Simulation summary

Q: What does HSE06 with spin-orbit coupling give for SbAs (antimony arsenide) [P63mc]?
A: The HSE06 band gap reduction due to spin-orbit coupling is 0.00 eV.

Q: What does HSE06 with spin-orbit coupling give for BiSb (bismuth antimonide) [P63mc]?
A: The HSE06 band gap reduction due to spin-orbit coupling is 0.36 eV.